DFT results

Cs2MnCl5 [P4/mmm, tetragonal]; r2SCAN+U+rVV10; area of the smallest interface cell matching the ZnO(0001) substrate to within 2% 48 Å²